Calculated properties

Compound, Space group, System, Functional, Remark, Defect formation energy [eV]
VTa2NbC4, #25, "v_V× center, 32-atom simulation cell, with respect to the elemental phases", PBEsol, -, 4.37
ordered Zr0.5Ti0.5N, #123, "V_Ti× center, 32-atom simulation cell, with respect to the elemental phases", SevenNet-l3i5 (machine-learned potential), -, 2.82
Si5C3Ge2, #8, "V_C× center (site 3 of 3), 30-atom simulation cell, with respect to the elemental phases", PBE, -, -1.31
LaGa2, #191, "V_Ga× center, gallium-rich, 24 atoms/cell", LDA, doubtful: it includes the strain energy of another functional's geometry, 2.24
MgCdZnTe3, #156, "V_Te× center (next to 4 Mg), 48-atom simulation cell, with respect to the elemental phases", PBEsol, -, 3.27
TiNiCu, #107, "Ti_Cu× center, 27-atom simulation cell, with respect to the elemental phases", optB86b-vdW, doubtful: it includes the strain energy of another functional's geometry, 1.31
ordered Hf0.5Zr0.25Ti0.25Si, #6, "V_Si× center (site 1 of 4), 32-atom simulation cell, with respect to the elemental phases", PBE, doubtful: it includes the strain energy of another functional's geometry, 2.62
ZrTi3O8, C222, "neutral H interstitial, 36-atom cell, from the pure elements", r2SCAN, doubtful: it includes the strain energy of another functional's geometry, 0.37
Ti2CN, #166, "H_i× center, 28-atom simulation cell, with respect to the elemental phases", r2SCAN, doubtful: it includes the strain energy of another functional's geometry, 1.78
InGaO3, R-3, "neutral Cu interstitial, 40-atom cell, from the pure elements", revPBE+D3(BJ), doubtful: it includes the strain energy of another functional's geometry, 3.80
MoReS3Te, #156, "Te_i× center, 24-atom simulation cell, with respect to the elemental phases", PBEsol, doubtful: it includes the strain energy of another functional's geometry, 3.61
Hf2SSe2Te, Pm, "neutral Se vacancy (site 1 of 2), 24-atom cell, from the pure elements", r2SCAN+D3(BJ), -, 3.79